Simulation summary

Task: estimate the r²SCAN+rVV10 result for a gain peak (mostly the antisymmetric Si-O stretch of O bonded to two Si) in the infrared difference spectrum (after less before, reacting groups only, field normal to the surface, 20 cm-1 line width) of the step O-H* + Si2Cl6 → O-Si(SiCl3)Cl2* + HCl (SiCl3 = trichlorosilyl) on a-SiO2 (4.1 OH/nm²) (slab model with a cell area of 1.5 nm²) (remark: such values missed their lab check in r2SCAN+rVV10; one small patch, and a learned potential made the glass; the product may have lower forms).
Answer: band position (harmonic approximation) 1147 cm⁻¹

Task: estimate the r2SCAN result for a Si–H defect pair (Si_Ge–H_i) in diamond-cubic germanium (Fd-3m) (at the measured lattice, charge +1, C3v symmetry, local vibrational mode: the highest of 4, an asymmetric Si-H-Ge stretch) (remark: rough, as the stretch pulls hard on its neighbours).
Answer: harmonic wavenumber ν̃ 1964 cm⁻¹, harmonic vibrational frequency (64-site supercell, single k-point) 1955 cm⁻¹ and harmonic vibrational frequency of the deuterated defect (H → D) 1397 cm⁻¹